Calculated properties

Task: estimate the r2SCANh result for Rb2CdSiTe2Se2 in Fmm2.
Answer: theoretical VBM–CBM gap 2.50 eV

Q: What does r2SCAN+rVV10 give for HgW₂Se₄ in P3̄m1, #164?
A: The theoretical VBM–CBM gap is 0.81 eV.